Calculated properties

We ran r2SCAN+rVV10 on Tl2AgSbSe4 (space group I-42m, #121) and found that its shear modulus is 12 GPa and its Young's modulus is 31 GPa.

When tetragonal LiBO2 is calculated with the RPA on formation and cohesion (on PBEsol's orbitals), the RPA cohesive energy is 5.52 eV/atom and the random-phase-approximation (RPA) formation energy is -2.58 eV/atom. In experiments on LiBO2 (P21/c), the formation enthalpy is -1017.9 kJ/mol.